First-principles data

An O atom (bonded to 2 In and 1 Ga; 2.69 Å from the defect) at interstitial H (charge -1; as H on metal; nearest metals Zn at 1.7 Å, In at 2.2 Å, In at 2.2 Å, Ga at 2.9 Å and In at 3.3 Å) in low-density a-InGaZnO4 (ρ = 4.75 g/cm³) was studied in LAK on r2SCAN geometries (remark: such values missed their lab check; a learned potential made the glass; usually not the lowest form at this charge; includes a lasting rearrangement of the glass), where its oxygen-17 quadrupolar coupling C_Q equals 5.17 MHz.